tetragonal ZnBr2 (space group P42/nmc, No. 137) was studied in HSE06+D3(BJ), where its highest zone-center phonon frequency of the computed cell equals 258.5 cm-1.
Within PET-MAD-S 1.6 (machine-learned potential), tetragonal RaBe2As2 (space group I4/mmm, No. 139) is found to have a highest zone-center phonon frequency of the computed cell of 516.7 cm-1.
monoclinic Re2MoS5Te (space group Cm, No. 8) was studied in HSE06+D3(BJ), where its highest zone-center phonon frequency of the computed cell equals 438.0 cm-1.
Within DFT (r2SCAN), monoclinic ordered Ba0.5Sr0.5CO3 (space group Pm, No. 6) is found to have a highest zone-center phonon frequency of the computed cell of 1456 cm-1 and a formation energy referenced to the P21/m phases of BaCO3 and SrCO3 of 10.57 meV atom⁻¹.
orthorhombic WS3 (space group Pmma, No. 51) was studied in DFT (r2SCAN), where its highest zone-center phonon frequency of the computed cell equals 551.5 cm-1.
triclinic RbPbSbBr5Cl (space group P1, No. 1) was studied in hybrid DFT (HSE06) (remark: doubtful: the cells may differ in a second way, such as a distortion that only some of them made, so their differences needn't come from the stated change), where its highest zone-center phonon frequency of the computed cell equals 226.8 cm-1 and its formation energy referenced to the P312 phases of RbPbSbCl6 and RbPbSbBr6 equals -0.971 meV atom⁻¹.
tetragonal CuAu5As2 (space group I4/mmm, No. 139) was studied in DFT (PBEsol), where its highest zone-center phonon frequency of the computed cell equals 309.6 cm-1.
Within PET-OMat-S (machine-learned potential), triclinic Mn3HgTe4 (space group P1, No. 1) (ε = +3% along [010], all other strain components zero) is found to have a highest zone-center phonon frequency of the computed cell of 172.6 cm-1.
hexagonal TiAg2 (space group P6/mmm, No. 191) was studied in PET-OMAD-S (machine-learned potential), where its highest zone-center phonon frequency of the computed cell equals 230.3 cm-1.
Within DFT (PBEsol), orthorhombic ordered Zr0.5Ti0.5S2 (space group Imma, No. 74) is found to have a highest zone-center phonon frequency of the computed cell of 354.9 cm-1.
Ba3CaFe2O9 (space group P-3m1) was studied in DFT (r2SCAN) (remark: not the ground state), where its highest zone-center phonon frequency of the computed cell equals 738.4 cm-1 and its largest local spin magnetic moment μ_spin equals 2.426 Bohr magnetons.
Within HSEsol, orthorhombic Pb2OFBr (space group Cmme, No. 67) is found to have a highest zone-center phonon frequency of the computed cell of 452.0 cm-1.
triclinic ordered Zr0.75Ti0.25S2 (space group P1, No. 1) was studied in DFT (PBEsol), where its highest zone-center phonon frequency of the computed cell equals 399.2 cm-1 and its formation energy referenced to the P21/c phases of TiS2 and ZrS2 equals 12.21 meV atom⁻¹.
cubic Bi3GaO (space group Pm-3m, No. 221) was studied in MACE-MPA-0 (machine-learned potential), where its highest zone-center phonon frequency of the computed cell equals 310.7 cm-1.
monoclinic CsBrF2 (space group C2/m, No. 12) was studied in PET-MAD-S 1.6 (machine-learned potential), where its highest zone-center phonon frequency of the computed cell equals 475.2 cm-1.
Within DFT (r2SCAN), Cs2Rb2AuIBr2 (space group Cmmm) is found to have a highest zone-center phonon frequency of the computed cell of 81.82 cm-1 and a formation energy referenced to the Cmmm phases of Cs2Rb2AuBr3 and Cs2Rb2AuI3 of 9.843 meV atom⁻¹.